Computed values

With PBEsol, we obtain for the band of the Si-Si stretch of SiH3 bonded to Si (mixed with the motion of the slab's own bonds; one mode per cell) at the reacting site after the step Si2H6(g) → SiH3* + SiH3* (at neighbouring atoms of two dimers in one row (bare Si and bare Ge)) on otherwise H-covered Si(001)-2×1 (2.4 nm² cell) (remark: not checked against measurements; the product may have lower forms; less sure, as it couples to atoms that were held; rough, from few k-points) a sum of the two in-plane components of the infrared intensity per cell of 3.2 km/mol.
Calculations on the gas-phase reaction WF5I → WF5 + I with ωB97M(2)//PBE0-D3(BJ) yield a bond strength as the dissociation enthalpy at T = 298 K of 172.7 kJ mol⁻¹.
With rev-vdW-DF2//r²SCAN+rVV10, we obtain for bis(acetylacetonato)dioxomolybdenum adsorbed on a full inhibitor layer of (dimethylamino)trimethylsilane (bound by SiMe3(NMe2) → SiC5H14N* + ½ H2; 2.0 per nm²) on bare (110) face of molybdenum (simulation cell cross-section 1.54 nm²) (remark: not checked against measurements; the inhibitors move aside, over an unknown barrier) a molecular adsorption energy (negative if bound) of -2.88 eV.
Calculations on gaseous H2O (name: water) with r²SCAN-D4//ωB97X-D3(BJ) (remark: this method's mean absolute error is over its lab check's limit) yield an ionization energy without geometry relaxation of 12.54 eV.
Calculations on the reaction [C4H9O3P]H* + MoO2Cl2 → [C4H9O3P]MoOCl2(OH)* at a full inhibitor layer of butylphosphonic acid (bound by BuPO3H2 → PC4H10O3* + ½ H2; 5.4 per nm²), less one molecule per cell, on bare W(110) (1.48 nm² cell, gas at 10 Pa) with transition-state theory on rev-vdW-DF2//r²SCAN+rVV10 (remark: not checked against measurements; from a constrained structure, not a true saddle; its electronic state is in doubt; other bonds change too; the adsorbed precursor is ionized, so this holds only at about one per cell; the reference layer relaxed to a lower form; the top may be a constrained point on the way into the layer; with estimated vibrations) yield a log10 of the net rate per site in s⁻¹ at 250 °C, ignoring competing reactions of 3.9, a log10 of the net rate per site in s⁻¹ at 400 °C, ignoring competing reactions of 0.5 and a log10 of the net rate per site in s⁻¹ at 550 °C, ignoring competing reactions of -2.1.
Calculations on an O vacancy with extra NH, near the a-Al2O3/a-InGa3Zn2O8 interface (0.7 Å into the a-Al2O3 from interface 1) with HSE06 (remark: one site in one model; a metastable level; the glass itself may hold the carrier; includes a wider rearrangement of the stack; this method missed its lab check) yield a (+2/+1) charge transition level above the a-InGa3Zn2O8 VBM of 2.43 eV and a (+1/0) charge transition level above the a-InGa3Zn2O8 VBM of 0.40 eV.
With ωB97M-V//ωB97X-D3(BJ), we obtain for gaseous BCl2 (name: boron dichloride) a B 2s character of the excess-electron orbital in the relaxed anion of 43 %, a B 2p character of the excess-electron orbital in the relaxed anion of 28 %, a Cl 3p character of the excess-electron orbital in the relaxed anion of 20 %, a share of the attached electron's orbital in the relaxed anion not accounted for by the isolated atoms' occupied shells of 8 % and an rms radius of the added electron's orbital at the anion equilibrium geometry of 1.8 Å.
With ωB97X-D3(BJ), we obtain for gaseous Rh(SiClF2)(PF3)2 a dipole moment μ of 1.23 D.
Calculations on splitting of chemisorbed HCO into adsorbed CH and an oxygen adatom on Al-terminated θ-CuAl2(001) with optB88-vdW//rev-vdW-DF2 (remark: not checked against measurements) yield an energy of reaction with all species adsorbed separately of -2.05 eV.
Calculations on the reaction Hf-N + NH3 → Hf-NH2 + H-N of one molecule with one Hf-N bond in amorphous Hf2Si2O5N2 (at one 2.38 Å bond picked as typical, with the attacked Hf bonded to 4 O and 2 N, and the leaving N to 2 Si and 2 Hf at angles of 94°, 96° and 141° to the bond, with the molecule beside it, before it reacts) with r²SCAN+rVV10 (remark: a learned potential made the glass) yield a q_Bader(attacked Hf) of 2.63 e, a Bader charge q(N) of the leaving atom of -2.17 e, an AIM charge on the nitrogen atom from the reactant molecule of -1.25 e and a Bader charge on the transferred H atom of 0.41 e.
With RPBE, we obtain for CH3 on NH-covered TiN(111) (θ = 1 ML NH, next-layer N sites) (coverage 1.08 per nm², reacted: CH4 (with H from the surface, unbound)) (remark: not checked against measurements; an idealized termination; other products may be lower) a reactive adsorption energy E_ads vs. gas-phase adsorbate (more negative = stronger binding) of -1.94 eV.
Calculations on an O atom (bonded to 2 In and 1 Ga; to 2 In, 1 Ga and 1 Zn without the defect; 2.46 Å from the defect) at an O vacancy holding one H (charge +1; as H on metal; the missing O was bonded to 2 In, 1 Ga and 1 Zn; nearest metals In at 2.1 Å, Zn at 2.2 Å, Ga at 2.2 Å, In at 2.8 Å and Ga at 3.3 Å) in a-InGaZnO4 cooled at a rate of 3 × 10¹² K/s with LAK on r²SCAN geometries (remark: such values missed their lab check; a learned potential made the glass; includes a lasting rearrangement of the glass) yield an electric quadrupole coupling constant C_Q of the O-17 nucleus of -3.00 MHz.
With ωB97X-D3(BJ), we obtain for gaseous IrMeF3⁻ (triplet, anion of: trifluoro(methyl)iridium) a d(Ir–C) of 2.060 Å, a shortest Ir–F bond length (central atom to ligand) of 1.881 Å, a maximum Ir–F distance (central atom to ligand) of 2.018 Å, a θ_min(C–Ir–F) of 88 °, a largest carbon–iridium–fluorine bond angle of 180 ° and a smallest angle between two Ir–F bonds at the same Ir atom of 90 °.
With r²SCAN, we obtain for antiperovskite CSc3Tl (r²SCAN geometry) (remark: its Fermi surface is small, so slight doping could change this greatly) an average carrier speed at the Fermi level of 2.16 ×10⁵ m/s.
With PBEsol on r²SCAN geometries, we obtain for amorphous Zn2SiO4 with one added Ru atom (0 charge state, average over supercells) (remark: not checked against measurements; a learned potential made the glass; charge or spin leaves the guest in some cells; may be too low, as a lower state was found) an effective migration barrier over 10 Å, measured from the lowest site of 2.61 eV.
With ωB97M-V//ωB97X-D3(BJ), we obtain for the gas-phase dissociative ionization e⁻ + AsHBr → AsH⁺ + Br + 2 e⁻ (remark: not checked against measurements) a reaction threshold energy from thermochemistry at 0 K of 11.98 eV.